First-principles data

With r2SCAN+rVV10, we obtain for a surface Cu atom (bonded to 9 Cu, and to O of the adsorbate; level with the adsorbate-free surface's top heavy atom; one of 6 alike) beside reacted HO2 (split into OH (on Cu) and O (on Cu)) on bare Cu(111) (coverage 1.14 per nm²) (remark: other products may be lower) a Cu-Cu bond length (min) of 2.45 angstrom, a largest bonded Cu–Cu distance of 2.70 angstrom and a Cu–O bond length to the adsorbate of 1.99 angstrom.